CdHgAsF [R3m]; PET-MAD-S 1.6 (machine-learned potential); C$_{11}$: 49.48 GPa; C$_{12}$: 63.65 GPa; C$_{13}$: 17.33 GPa; C$_{33}$: 38.27 GPa; C$_{44}$: 11.43 GPa
LaScO$_3$ (lanthanum scandate) [P3m1], in the LaLuO$_3$ lattice; PBE; C$_{11}$: 161.7 GPa; C$_{12}$: 104.3 GPa; C$_{13}$: 42.28 GPa; C$_{33}$: 73.91 GPa; C$_{44}$: 44.70 GPa
PbZnTe$_2$ [R-3m]; SevenNet-l3i5 (machine-learned potential); C$_{11}$: 44.35 GPa; C$_{12}$: 52.05 GPa; C$_{13}$: 30.87 GPa; C$_{33}$: 66.76 GPa; C$_{44}$: -4.90 GPa
KTiPCl [R3m]; MACE-MPA-0 (machine-learned potential); C$_{11}$: 19.03 GPa; C$_{12}$: 73.78 GPa; C$_{13}$: 29.18 GPa; C$_{33}$: 75.39 GPa; C$_{44}$: 7.44 GPa
LiRhPtBi [F-43m]; PET-OMAD-S (machine-learned potential); C$_{11}$: 57.82 GPa; C$_{12}$: 164.5 GPa; C$_{44}$: 46.07 GPa
Zn$_3$InPAs$_2$ [P-6m2]; PET-OMAD-S (machine-learned potential); C$_{11}$: 107.6 GPa; C$_{12}$: 54.56 GPa; C$_{13}$: 47.13 GPa; C$_{33}$: 104.2 GPa; C$_{44}$: -95.54 GPa
NaInCl$_4$ (sodium tetrachloroindate) [R-3m]; PET-MAD-S 1.6 (machine-learned potential); C$_{11}$: 35.05 GPa; C$_{12}$: 48.17 GPa; C$_{13}$: 26.35 GPa; C$_{33}$: 37.80 GPa; C$_{44}$: 18.68 GPa
NiAgCuAl [F-43m]; PET-OMat-S (machine-learned potential); C$_{11}$: 126.5 GPa; C$_{12}$: 138.6 GPa; C$_{44}$: 74.03 GPa